Task: estimate the PBEsol result for Nb2Pd2LiAg (space group Amm2) (on the lattice of Zr2Pd2LiAg).
Answer: electronic density of states near the Fermi level (within about 0.2 eV) 0.814 states/eV per atom

Q: What does HSE06 give for AlB2-type erbium disilicide (remark: not the ground state)?
A: The electronic density of states near the Fermi level (within about 0.2 eV) is 0.526 states/eV per atom, the near-E_F spin polarization is -5.28 % and the highest spin magnetic moment among all atomic sites is 3.037 μB.

Q: What does HSE12 give for tetragonal AlNi2Pd (space group P4/mmm, no. 123) (at 7.5 GPa) (remark: doubtful: the cell isn't fully relaxed)?
A: The electronic density of states near the Fermi level (within about 0.2 eV) is 0.209 states/eV per atom, the near-E_F spin polarization is -23.01 % and the highest spin magnetic moment among all atomic sites is 0.549 μB.

Task: estimate the N12 result for hexagonal GaScAl (space group P63/mmc, no. 194).
Answer: electronic density of states near the Fermi level (within about 0.2 eV) 0.783 states/eV per atom

Q: What does PBEsol give for Zr2RuIn (space group P4/mmm) (at 8 GPa)?
A: The electronic density of states near the Fermi level (within about 0.2 eV) is 0.771 states/eV per atom and the mean Fermi speed is 2.750 10⁵ m/s.

Q: What does PBEsol give for Ni7Ge (space group Fm-3m) (+1.2% biaxial strain in the (001) plane)?
A: The electronic density of states near the Fermi level (within about 0.2 eV) is 1.312 states/eV per atom, the near-E_F spin polarization is -63.01 %, the highest spin magnetic moment among all atomic sites is 0.563 μB, the energy difference ΔE with respect to the unstrained lattice is 2.225 meV per atom and the ⟨σ_∥⟩ (tension positive) is 2.686 GPa.

Task: estimate the rSCAN result for cubic AuV2Ti (space group F-43m, no. 216).
Answer: electronic density of states near the Fermi level (within about 0.2 eV) 1.210 states/eV per atom and mean Fermi speed 2.197 10⁵ m/s

Task: estimate the LDA result for tetragonal InSc2YN (space group P4/mmm, no. 123).
Answer: electronic density of states near the Fermi level (within about 0.2 eV) 0.473 states/eV per atom

Q: What does MS-B86bl give for Sc2ZrMg (space group Pmmm) (remark: doubtful: the average over energy may be far from the value at the Fermi level itself, and can even change the other way)?
A: The electronic density of states near the Fermi level (within about 0.2 eV) is 1.542 states/eV per atom.

Q: What does PBEsol give for Y4MgZn (space group P4/mmm)?
A: The electronic density of states near the Fermi level (within about 0.2 eV) is 1.432 states/eV per atom, the G_Hill is 22.98 GPa, the VRH-averaged elastic modulus E is 59.05 GPa, the elastic stiffness constant C11 is 72.13 GPa, the elastic stiffness constant C12 is 33.01 GPa and the elastic stiffness constant C13 is 38.66 GPa.

Q: What does r2SCAN give for V6MoW3 (space group Amm2) (on the lattice of Nb6MoW3)?
A: The electronic density of states near the Fermi level (within about 0.2 eV) is 1.324 states/eV per atom.

Task: estimate the LDA result for orthorhombic MoVS4 (space group Amm2, no. 38).
Answer: electronic density of states near the Fermi level (within about 0.2 eV) 0.524 states/eV per atom

Task: estimate the r2SCAN result for AgTi4 (space group I4/mmm).
Answer: electronic density of states near the Fermi level (within about 0.2 eV) 1.216 states/eV per atom

Q: What does LAK give for tetragonal ordered Ba2Mg0.5Cd0.5 (space group P4/mmm, no. 123)?
A: The electronic density of states near the Fermi level (within about 0.2 eV) is 0.986 states/eV per atom.

Task: estimate the LDA result for hexagonal ZrTe2 (zirconium ditelluride) (space group P63mc, no. 186).
Answer: electronic density of states near the Fermi level (within about 0.2 eV) 0.373 states/eV per atom

Task: estimate the PBEsol result for full-Heusler VGaFe2 (-0.75% biaxial strain in the (001) plane).
Answer: electronic density of states near the Fermi level (within about 0.2 eV) 0.149 states/eV per atom, energy difference ΔE with respect to the unstrained lattice 1.763 meV per atom and ⟨σ_∥⟩ (tension positive) -3.365 GPa